At the DFT (PBEsol) level, YTi2BiO6 (I4mm) shows a mean atomic volume of 15 Å3/atom. According to hybrid DFT (HSE06), VAu2 (Cmcm) (biaxially strained by +3.6% in the (010) plane) (remark: doubtful) has an energy difference ΔE with respect to the unstrained lattice of 28.23 meV atom⁻¹ and an average in-plane normal stress (+ tensile, − compressive) of 6.933 GPa. At the LAK level, MoCoSi (Pnma) shows a calculated electronic band gap of 0.0 eV. At the r²SCAN+rVV10 level, Ge3SiC4 (P-6m2) (uniaxial strain ε = +1% along [11-20]) shows a reciprocal of the direction-averaged inverse hole effective mass of 0.651 m0, an energy difference ΔE with respect to the unstrained lattice of 1.997 meV atom⁻¹ and a σ (uniaxial, tension positive) of 4.304 GPa. According to MACE-MPA-0 (machine-learned potential), W3Co3Pt2 (Pmm2) has a mean atomic volume of 14 Å3/atom. According to mBEEF, SnSi5 (C222) has a reciprocal of the direction-averaged inverse hole effective mass of 0.210 m0. According to PET-OMat-S (machine-learned potential), CdHgSSe (I-4m2) has a mean atomic volume of 28 Å3/atom. According to DFT (r2SCAN), CdZn3S3Se (Cm) (keeping the MgZn3S3Se lattice) has a compression modulus of 78 GPa.